Q: What does r²SCAN+rVV10 give for Na<sub>2</sub>Al<sub>2</sub>O(BO<sub>3</sub>)<sub>2</sub> (Cm, #8)?
A: The bulk modulus is 41 GPa.

Q: What does r²SCAN+rVV10 give for AuCOCl (Cmcm)?
A: The bulk modulus is 12 GPa.

Q: What does r²SCAN+rVV10 give for PbICl (P4/nmm)?
A: The bulk modulus is 36 GPa.

Task: estimate the r²SCAN+rVV10 result for O3-lithium chromium oxide.
Answer: bulk modulus 142 GPa
Measurements on it find a bulk modulus of 161 GPa.

Q: What does r²SCAN give for Ni<sub>3</sub>Al<sub>2</sub> (R-3m, #166)?
A: The bulk modulus is 185 GPa.

Task: estimate the r²SCAN result for HfZn<sub>3</sub>Ga<sub>2</sub> (P4/mmm, #123).
Answer: bulk modulus 107 GPa

Task: estimate the GGA-PBE result for TbWB<sub>4</sub> (Cmmm, #65).
Answer: bulk modulus 223 GPa

Q: What does r²SCAN give for Li<sub>2</sub>TiTeO<sub>6</sub> (Pnn2, #34)?
A: The bulk modulus is 112 GPa.